## Ba2GaTeSe5 (Cmc21)
r2SCAN+rVV10 results
plasma frequency: 1.87 eV
square root of the mean-square Fermi velocity: 7.94 ×10⁵ m/s
figure of merit ρ_0λ: 113 ×10⁻¹⁶ Ω m²
lowest Drude plasma frequency: 0.07 eV
ħω_p (max): 3.23 eV
product of bulk resistivity and mean free path (ρ_0λ) along the optimal axis: 38.1 ×10⁻¹⁶ Ω m²